Simulation summary

crystal & space group & case & theory & remark & result \\
\hline
α-quartz SiO$_{2}$(0001) with a geminal silanol density of 9.7 × 10^14 OH/cm² & - & etch step (*O)2Si(OH)2 + HF(g) + NH3(g) → (*O)2SiF(OH) + H2O(g) + NH3(g) (HF replacing OH, with NH3 as the proton's relay), simulation cell with a 1.44 nm² cross-section parallel to the surface & r²SCAN+rVV10 & - & d(Si–F) of the new bond in the product 1.59 angstrom \\
InGaZnO4 & P2/m & Si on Ga's site next to a vacancy of O, with its cations ordered, on the O site with 2 Ga + 2 Zn neighbours at a mean 1.99 Å, net spin 1 μB at charge +2 and 0 μB at charge +1, in a metastable form at charge +2 & DD-r²SCAN & one charge is never the lowest (negative U); the pair isn't bound at some charges; such values missed their lab check & FWHM at 0 K of the luminescence from hole capture by a centre of charge +1 0.47 eV \\